Calculated properties

- LiCaSb (space group P4/nmm), +2% biaxial strain in the (001) plane: PET-OMat-S+D3(BJ) (machine-learned potential) E_strain 4.434 meV per atom, average in-plane normal stress (+ tensile, − compressive) 1.421 GPa
- Si7Ge (space group P-43m), +2.4% biaxial strain in the (001) plane: GFN1-xTB (tight binding) E_strain 9.782 meV per atom, average in-plane normal stress (+ tensile, − compressive) 2.826 GPa
- WMoSe4 (space group Pmma), -0.5% biaxial strain in the (001) plane: PBE+D3(BJ) E_strain 0.428 meV per atom, average in-plane normal stress (+ tensile, − compressive) -0.705 GPa
- ordered Ga₀.₂Al₀.₈P (space group No. 119), +1% equibiaxial strain in (001): PW91 E_strain 1.638 meV per atom, average in-plane normal stress (+ tensile, − compressive) 1.246 GPa